crystal, space group, system, functional, E_vac − E_F [eV]
Mn2CoNi, P4/mmm, "(110) surface, 8.1 Å film", DFT-LDA, 4.99